Computed values

With LDA, we obtain for the (010) face of GeN4SiSn (space group P21/m, no. 11) (7.8 Å film) an ionization potential of 5.91 eV.